bond-order (force field) run on CdTe4Zn3 (P3m1), +2.4% biaxial strain in the (0001) plane, other dimensions held finished: strain energy = 9.984 meV atom⁻¹, average of the two in-plane principal stresses (tension taken as positive) = 2.146 GPa
PET-OMAD-S (machine-learned potential) run on willemite-II silicon nitride, +2.4% biaxial strain in the (111) plane, other dimensions held finished: strain energy = 20.92 meV atom⁻¹, average of the two in-plane principal stresses (tension taken as positive) = 13.95 GPa